Calculated properties

tetragonal (P42/nmc) HfO2 co-doped with 3.12 at.% Si and 3.12 at.% Ti (cation basis), zero external stress, random alloy modelled by one Hf30SiTiO64 SQS; DFT (PBEsol) (remark: not checked against measurements; the tetragonal cell is distorted, and is tetragonal only on average); shortest edge length of the pseudo-cubic unit cell 5.040 Å; pseudocubic lattice parameter bpc, with apc ≤ bpc ≤ cpc 5.041 Å; largest pseudocubic lattice parameter 5.177 Å
aqueous H2SO5 oxidation of the Si-C bond in a Si(OH)3-CH3 cluster representing low-k SiCOH, nonconcerted oxidation, 3 additional explicit H₂O, 1 M preformed etchant complex; r²SCAN-D4/SMD//B3LYP-D4 (remark: this method missed its lab check); Gibbs energy change ΔG for forming the prereaction complex from the separated reactants at 25 °C 6.8 kJ/mol; ΔG‡(TS1) relative to separated reactants (Si–O formation + 2 H transfers, 25 °C) 65.4 kJ/mol; free energy of the adduct intermediate relative to the isolated reactants at 25 °C 52.9 kJ/mol; Gibbs energy of the second transition state relative to the separated reactants (C-O forms, Si-C breaks, O-O breaks and 2 H transfers, 25 °C) 101.8 kJ/mol; Gibbs energy ΔG of the post-reactive complex relative to the reactants at infinite separation (25 °C) -326.6 kJ/mol
the fourth transition state in the aqueous oxidation of the Ga-P bond of GaCl2(H2O)-PH2 (a cluster model of GaP) by H2O2, 3 further explicit waters, etchant at 1 mol/L, multistep oxidation; at this point: Ga-P breaks; ωB97M-V/SMD//B3LYP-D4; Wiberg bond order between the central Ga and the leaving P 0.18; intrinsic atomic orbital partial charge on the central gallium atom 1.01 e; IAO charge on the leaving P 0.60 e
short-circuited W(110)/Hf0.5Zr0.5O2(001)/W(110) capacitor with a polar Pca2_1 film, 8 cation planes thick, ordered alloy, bcc W strained to fit the film, abrupt single-domain model, polarization counted from cubic fluorite, with Y in place of all the outermost cations and 1/2 O removed for each outermost cation at its top interface, at the bottom electrode; PBEsol on r²SCAN+rVV10 geometries (remark: the same calculation in r2SCAN+rVV10 missed its lab check; includes any change in the interface's bonding); n-type SBH difference between polarization states (away from minus toward the electrode) -0.47 eV
hydroxylated α-Al2O3(0001) (15.3 bridging OH/nm²), C atom (bonded to 3 H and Al; one of 2 alike) of intact adsorbed AlMe2Cl, adsorbate coverage of 0.73 per nm²; PBEsol ΔSCF on r²SCAN+rVV10 geometries (remark: not checked against measurements); C 1s binding energy shift relative to C bonded to 3 H and Al in gas-phase AlMe2Cl -2.51 eV
cubic GaP, lanthanum on the gallium site (La_Ga), neutral point defects, number density 1·10²⁰ cm⁻³; HSE06 (partly with r²SCAN force constants) + T-matrix and Boltzmann transport (remark: the same calculation in r2SCAN missed its lab check; from a small supercell, whose images affect the defect strongly); ⟨τph-def⁻¹⟩ at 0.5 THz (IFC perturbation only) 0.17 ns⁻¹; ⟨τph-def⁻¹⟩ at 1 THz (IFC perturbation only) 6.2 ns⁻¹; ⟨τph-def⁻¹⟩ at 1.5 THz (IFC perturbation only) 440 ns⁻¹; ⟨τph-def⁻¹⟩ at 2 THz (IFC perturbation only) 41 ns⁻¹; ⟨τph-def⁻¹⟩ at 3 THz (IFC perturbation only) 79 ns⁻¹
amorphous InGaZnO4 of low density (5.53 g/cm³), O atom (neighbours Ga at 1.87 Å (which has 4 O), Ga at 2.04 Å (4 O), In at 2.16 Å (4 O); 1.81 Å from the defect) at an O vacancy (charge +2; the missing O was bonded to 3 In and 1 Ga; nearest metals Ga at 2.1 Å, In at 2.3 Å, In at 2.6 Å, In at 2.6 Å and Ga at 3.3 Å); LAK ΔSCF on r²SCAN geometries (remark: not checked against measurements; a learned potential made the glass; includes a lasting rearrangement of the glass; without the cell's charged background, about 0.2 eV higher per unit of positive charge); O 1s core-level shift (CLS) from the mean O binding energy in the pristine film 0.86 eV
gaseous IrMeF⁻, singlet, rearranged, anion of: fluoro(methyl)iridium; B2GP-PLYP-D3(BJ)//ωB97X-D3(BJ) (remark: a ground state's spin is unsure); singlet–triplet electronic energy gap (ET − ES) 0.39 eV
amorphous TiO2 with 4.1 OH per nm², reaction [C6H6N]* + HfCl4 → Cl* + [C6H6N]HfCl3 at a full inhibitor layer of aniline (bound by aniline + OH* → C6H6N* + H2O; 2.7 per nm²), less one molecule per cell,, 1.46 nm² cell; rev-vdW-DF2//r²SCAN+rVV10 (remark: not checked against measurements; one patch of a glass that a learned potential made); reaction energy from the separated reactants to the separated products 0.36 eV
acac ligand loss from Al(C2H5)2(acac)* to give Al(C2H5)2* and acac* on Al3Sc(111) with Al/Sc termination, acac: acetylacetonate; optB88-vdW//rev-vdW-DF2 (remark: this method puts whole depositions too far uphill); energy change of the surface reaction, each species adsorbed on its own -0.13 eV
aqueous half-reaction [Mn(OH)2(H2O)4]⁺ + e⁻ ⇌ [Mn(OH)2(H2O)3] + H2O; LC-ωPBE-D3(BJ)/SMD//B3LYP-D4 with no outer waters and a literature proton hydration energy (remark: the same calculation in ωB97M-V/SMD missed its lab check; the method's mean absolute error on like measurements is 0.44 V); standard reduction potential on the SHE scale 0.42 V
t-BaTiO3(001) (space group P4mm) between Rh-terminated RhAl(001) electrodes in short circuit, monodomain ferroelectric of 17 cation planes with TiO2 terminations, CsCl-type RhAl epitaxially strained to it, atomically sharp interfaces, planes counted from the interface with negative bound polarization charge; r²SCAN+rVV10 (remark: not checked against measurements; the electrode is strained by up to 5.7%); polar cation–anion off-centring along the film normal in cation layer 1 0.08 Å; polar cation–anion off-centring along the film normal in cation layer 2 0.08 Å; polar cation–anion off-centring along the film normal in cation layer 3 0.12 Å; polar cation–anion off-centring along the film normal in cation layer 4 0.09 Å; polar cation–anion off-centring along the film normal in cation layer 5 0.11 Å; polar cation–anion off-centring along the film normal in cation layer 6 0.09 Å
an adatom of Cl on free-standing monolayer 1T-HfSe2; r²SCAN+rVV10 + spin-orbit coupling (remark: depends on the cell's size; one charge is never the lowest in HSE06 (negative U); such values missed their lab check); charge-state transition level (+/0) referenced to the VBM -0.37 eV; charge-state transition level (+/0) under the CBM 1.15 eV; absolute (+1/0) transition level (vacuum level = 0) -6.09 eV
Ti(NMe2)4 adsorbed on 4H-SiC(0001), with one OH on each top Si atom, associative (non-dissociative) adsorption at 1.02 nm⁻²; HSE06-D3//r²SCAN+rVV10 (remark: not checked against measurements; an idealized termination); ΔE_ads (negative means binding) -0.75 eV
Ru (0001), bare, reaction C6H17N2Si* + H2 → SiMe2(NMe2)2 + H* at a full inhibitor layer of bis(dimethylamino)dimethylsilane (bound by SiMe2(NMe2)2 → SiC6H17N2* + ½ H2; 1.9 per nm²), 1.57 nm² surface unit cell, gas-phase pressure of 10 Pa; transition-state theory on r²SCAN+rVV10 (remark: this method missed its lab check on layers' densities and losses; the reference surface relaxed to a lower form); lg(k_des/s⁻¹) for gaseous product desorption, T = 250 °C 9.2; log10 of the probability of reaction per gas-surface collision at 250 °C -4.6
beta-Si3N4, carbon–phosphorus defect pair (C_Si–P_Si), charge 0, C1 symmetry, local vibrational mode: the 3rd highest of 4, mostly of atoms other than the defect's P and C, in a phonon gap; PBEsol at r²SCAN's lattice (remark: its lab check passed, but had no case like this); harmonic vibrational wavenumber 806 cm⁻¹
vacant O site near the boundary between non-crystalline Al2O3 and non-crystalline InGaZn4O7, site in the amorphous InGaZn4O7 film, 5.0 Å off interface 2, bonds to 1 gallium, 3 indium and 1 zinc; TASK (remark: one site in one model; a metastable level in HSE06; the glass itself may hold the carrier; not converged with the cell's size; a lower structure may be missing; the same calculation in HSE06 missed its lab check); (+2/+1) charge transition level above the VBM of amorphous InGaZn4O7 1.55 eV
antipolar orthorhombic (Pbca) HfO2 with La on 12.5% of the cation sites and Mo on 6.25% of the cation sites, stress-free, one quasi-random Hf26La4Mo2O64 cell; DFT-LDA (remark: not checked against measurements); total energy difference with respect to the polar Pca2_1 polymorph -1.8 meV per formula unit
amorphous In-Ga-Zn-O (In:Ga:Zn = 1:3:6), Zn atom (bonded to 4 O; 3.07 Å from the defect) at an O vacancy holding one H (charge -1; as H on metal; the missing O was bonded to 2 In, 1 Ga and 1 Zn; nearest metals In at 2.0 Å, Zn at 2.0 Å, Ga at 2.5 Å, In at 2.6 Å and Zn at 3.1 Å); r2SCAN meta-GGA (remark: such values missed their lab check; a learned potential made the glass; the structure isn't a minimum in HSE06; metals trap two of the electrons, and in HSE06 such forms are almost never as stable as charge +1; includes a lasting rearrangement of the glass); C_Q (e²qQ/h) of ⁶⁷Zn -16.5 MHz; asymmetry ηQ of the quadrupole coupling tensor 0.62
the aqueous cleavage of the Si-O bond of Si(SiH3)3-OH (a cluster model of silicon) by HF2⁻, 3 further explicit waters, etchant at 1 mol/L, an alternative to the lowest path found, direct path with no adduct; ωB97M-V/C-PCM//B3LYP-D4 (remark: this method missed its lab check); Gibbs free energy barrier at 25 °C (largest rise from the reactants or any preceding minimum) 65.0 kJ/mol
asymmetric 35.4° grain boundary (1 -4 1)/(-11 -4 5) (Σ27) in CsCl-type ScAl; LAK + Landauer transport (remark: the same calculation in r2SCAN missed its lab check on pure metals' clean boundaries; a lower structure may exist; may depend on the cell's size); RA 4.19 fΩ m²; 1 − T̄ (T̄ = mean electron transmission probability) 61.1 %; conductance per area from the Landauer formula 0.1457 ×10¹⁵ S/m²
interstitial N in an W(110)-electroded amorphous SiO2 stack with an areal O excess of 1.8 nm⁻², at interface 1, 1.3 Å away from the last atomic plane of the electrode, 8.8×10¹³ cm⁻²; DFT (PBEsol) (remark: one site in one model; only its sign was checked against measurements); electron barrier shift (positive for an increase in effective work function) 0.14 eV
CaHgPb [P6_3/mmc], geometry optimized at the r²SCAN level; LAK + Boltzmann transport with a constant mean free path (remark: the same calculation in r2SCAN missed its lab check); ordinary RH (B ∥ a, B → 0, 295 K) -2.42 ×10⁻¹⁰ m³/C; weak-field ordinary Hall constant at 295 K for a c-axis field (positive if hole-like) -8.51 ×10⁻¹⁰ m³/C; ordinary Hall coefficient R0 in the weak-field limit at 295 K, averaged over directions (negative for electron-like carriers) -4.45 ×10⁻¹⁰ m³/C
AlCl3 on hydroxyl-covered monoclinic HfO2 (-111) with μ1-OH, bridging OH and H2O densities of 2.3, 2.3 and 2.3 nm⁻², respectively, associative (non-dissociative) adsorption at 0.76 nm⁻²; r²SCAN+rVV10 (remark: a bond of the surface opens); surface distortion energy 2.45 eV; distortion energy of the adsorbate, E_dist,ads 2.48 eV; interaction energy of adsorbate and substrate frozen in their adsorbed geometries -7.93 eV; ΔEc,nl on adsorption (nonlocal dispersion term) -0.45 eV; change in zero-point vibrational energy on adsorption 0.04 eV; top harmonic vibrational wavenumber of the adsorbate 665 cm⁻¹
SiH2N(C(CH3)(NCH3))(CH3) adsorbed on Ni(111); rev-vdW-DF2; d_max(Si-H) within the adsorbate 1.69 Å
Mg and Sn co-doped wurtzite GaN (8.33% and 8.33% of cation sites, respectively), zero external stress, random alloy modelled by one Ga40Mg4Sn4N48 SQS; HSE06 hybrid DFT (remark: not checked against measurements); ε⊥^S (static, E ⊥ c) 9.54; ε∥(0) for E ∥ c at fixed strain 10.80
Cl-terminated Si(100)-(2×1) (one Cl per dimer atom), C atom (in C4H12HfO4; bonded to 3 H and O; one of 4 alike) of reacted Hf(OMe)4 (turned into C4H12Cl2HfO4 (with Cl2 from the slab, on Si)), adsorbate coverage of 0.85 per nm²; PBEsol ΔSCF on r²SCAN+rVV10 geometries (remark: not checked against measurements; other products may be lower); C 1s binding energy shift relative to C bonded to 3 H and O in gas-phase Hf(OMe)4 -0.27 eV
reaction in water in which HF and H3O⁺ jointly split the Ge–N bond of a Ge(OH)3-NH2 cluster mimicking an oxidized germanium nitride surface, 3 extra explicit H2O, [preassociated etchant] = 1 M, associative mechanism; r²SCAN-D4/SMD//B3LYP-D4 (remark: this method missed its lab check); Gibbs free energy barrier at 25 °C (largest rise from the reactants or any preceding minimum) 57.7 kJ/mol; common logarithm of the transition-state theory (TST) rate per bond per second with 1 molar pre-associated etchant at 25 °C 2.7
amorphous In-Ga-Zn oxide (In:Ga:Zn = 2:2:1), In atom (bonded to 4 O at 2.00 to 2.10 Å), defect-free, quenched sample 4; HSE06 on r²SCAN geometries (remark: such values missed their lab check, which had only other elements; a learned potential made the glass); quadrupole coupling constant C_Q of ¹¹⁵In -354 MHz
W (110), bare, reaction Ru(tmm)(CO)3 → C7H5O3Ru* + H* (by C-H scission; Ru(tmm)(CO)3 = tricarbonyl(trimethylenemethane)ruthenium) at a full inhibitor layer of acetylacetone (enol) (bound by Hacac → C5H7O2* + ½ H2; 2.7 per nm²), simulation cell cross-section 1.48 nm²; r²SCAN+rVV10; qB(reacting W, TS) from Bader charge analysis 0.47 e; qB(reacting C, TS) from Bader charge analysis -0.56 e; qB(reacting H, TS) from Bader charge analysis -0.15 e
CuAl2 [I4/mcm], Ti-C pair (Ti on Al's site and interstitial C), θ phase structure, 96-site supercell, 2.07 Å apart, sharing 3 host neighbours, C beside 4 Al; r2SCAN meta-GGA; excess relaxation volume of the pair over the two separated defects combined -0.7 Å³; largest shift in position of any host atom 0.50 Å; Bader charge on Ti 1.36 e; closest Ti-Cu contact 2.69 Å; displacement of Ti from the ideal lattice site 0.39 Å; Bader charge on C -2.65 e
gaseous W(CO)3, name: tricarbonyltungsten; ωB97M-V without VV10//ωB97X-D3(BJ) (remark: not checked against measurements); rotationally averaged electronic polarisability in the static limit 13.5 Å³